First-principles data

1. CdCaBaAs2 (space group Cmc21, no. 36): r²SCAN electron effective mass 0.34 m₀
2. Sc2PS (space group C2/m, no. 12): PBEsol density of states within about 0.4 eV of the Fermi energy 0.369 states/eV per atom, highest zone-center phonon frequency of the computed cell 361.8 cm-1
3. Fe2Ga2Ge (space group P-3m1): PBEsol (remark: not the ground state) B0 120 GPa
4. LaKSe2 (space group R-3m, no. 166), keeping the RbLaSe2 lattice: PBEsol electron effective mass 0.66 m₀